wurtzite Zn0.67Mg0.33O with Zr on 2.08% of the cation sites and compensating vacancies on 2.08% of the cation sites (stress-free, one quasi-random Zn30Mg16ZrO48 cell) was studied in DFT (LDA) (remark: not checked against measurements), where its kt² equals 21.0 %.
Within DFT-PBEsol, w-Al0.75Sc0.25N with mutually compensating cation and nitrogen vacancies (2.08% and 2.08% of the respective sublattices) (fully relaxed Al35Sc12N47 supercell, one special quasi-random structure) (remark: the same calculation in r2SCAN+rVV10 missed its lab check) is found to have a kt² of 23.0 %.
Within DFT-r2SCAN, wurtzite Al0.75Sc0.25N with B on 8.33% of the cation sites ((0001) film at -1% biaxial strain, one quasi-random Al32Sc12B4N48 cell) (remark: the same calculation in r2SCAN+rVV10 missed its lab check) is found to have a kt² of 11.1 %.
wurtzite GaN with Si on 12.5% of the cation sites and compensating vacancies on 4.17% of the cation sites (stress-free, one quasi-random Ga40Si6N48 cell) was studied in DFT-r2SCAN (remark: not checked against measurements), where its kt² equals 1.6 %.
Within DFT-r2SCAN, wurtzite AlN with Sr on 12.5% of the cation sites and Sn on 12.5% of the cation sites (stress-free, one quasi-random Al36Sr6Sn6N48 cell) (remark: the same calculation in r2SCAN+rVV10 missed its lab check) is found to have a kt² of 3.9 %.
Within DFT (LDA), La-substituted wurtzite Zn0.67Mg0.33O (cation-site fraction 8.33%) with compensating cation vacancies (cation-site fraction 4.17%) (fully relaxed Zn26Mg16La4O48 supercell, one special quasi-random structure) (remark: not checked against measurements) is found to have a kt² of 10.9 %.
Within DFT (LDA), wurtzite GaN with Ca on 12.5% of the cation sites and Hf on 12.5% of the cation sites (stress-free, one quasi-random Ga36Ca6Hf6N48 cell) (remark: not checked against measurements) is found to have a kt² of 6.6 %.
Within DFT (LDA), wurtzite AlN doped with In (8.33% of all cation sites), with the dopants restricted to alternating c-planes (no applied stress or strain, modeled with an Al44In4N48 cell) (remark: the same calculation in r2SCAN+rVV10 missed its lab check) is found to have a kt² of 6.9 %.
Within DFT-HSE06, wurtzite-type AlN with In substituting 25% of the cations in c-axis-oriented columns (no applied stress or strain, modeled with an Al36In12N48 cell) (remark: the same calculation in r2SCAN+rVV10 missed its lab check) is found to have a kt² of 5.7 %.
Within DFT-PBEsol, Li-Sc co-doped wurtzite ZnO with 16.7% Li and 16.7% Sc on the cation sites (fully relaxed Zn32Li8Sc8O48 supercell, one special quasi-random structure) (remark: not checked against measurements) is found to have a kt² of 26.2 %.
Within DFT (LDA), Ga0.75Sc0.25N (wurtzite), Lu content 2.08% of cation sites (fully relaxed Ga35Sc12LuN48 supercell, one special quasi-random structure) (remark: not checked against measurements) is found to have a kt² of 8.2 %.
AlN (wurtzite), Ga content 8.33% of cation sites (fully relaxed Al44Ga4N48 supercell, one special quasi-random structure) was studied in DFT (LDA) (remark: the same calculation in r2SCAN+rVV10 missed its lab check), where its kt² equals 6.9 %.